DFT results

formula, space group, theory, remark, formation energy [eV atom⁻¹]
cubic CaIn3, Pm-3m, r2SCAN meta-GGA, -, -0.41
monoclinic ZrMo2S8, C2/m, r²SCAN+D3(BJ), -, -0.71
TiPt3S6Te2, P3m1, BEEF-vdW, -, -0.19
monoclinic Li2Sc2Se3Te, C2, SCAN, doubtful: it includes the strain energy of another functional's geometry, -1.50
monoclinic Ge6S5Te, C2/m, HSE06 hybrid DFT, doubtful: it includes the strain energy of another functional's geometry, -0.07
rhombohedral Mg2Pd3Sn2, R3m, WC, -, -0.64
orthorhombic BaYPd2Al4, Amm2, PET-OMAD-S (machine-learned potential), -, -0.61
tetragonal Nb3S2, I4/mmm, rVV10, -, -0.80
In2AlGaP2Sb2, Cm, PET-OMAD-S (machine-learned potential), -, -0.18
trigonal ordered Hf1.5Zr0.5S, P-3m1, PET-OMat-S (machine-learned potential), -, -1.03
cubic Ba3MgO4, Pm-3m, r2SCAN meta-GGA, -, -2.46
hexagonal HfMoSe2Te2, P-6m2, rev-vdW-DF2, -, -0.55